Computed values

Compound & Symmetry & Method & Result \\
\hline
KTl$_2$Co$_2$F$_7$ & C2, #5 & r²SCAN+U & sizes of spin moments (with spin-orbit coupling, Co) 2.62 μB \\
RhSF & P3m1, #156 & r²SCAN+rVV10 & elastic constant (C11) 195 GPa; elastic constant (C12) 58.1 GPa; elastic constant (C13) 29.0 GPa; elastic constant (C33) 45.2 GPa; elastic constant (C44) 20.6 GPa; elastic constant (C14) -13.2 GPa \\
Y$_6$RhIn$_2$ & P$\bar{6}$2m, #189 & r2SCAN meta-GGA & electrons per atom (filled shells, Y 4d) 1.9; band centre from the Fermi level (filled shells, Y 4d) -1.39 eV; electrons per atom (filled shells, Rh 4d) 8.4; band centre from the Fermi level (filled shells, Rh 4d) -2.52 eV; electrons per atom (filled shells, In 5s) 1.2; band centre from the Fermi level (filled shells, In 5s) -5.52 eV \\
Na$_3$MnSn$_3$Se$_8$ & R$\bar{3}$m, #166 & r²SCAN+rVV10 & sizes of spin moments (with spin-orbit coupling, Mn) 4.23 μB \\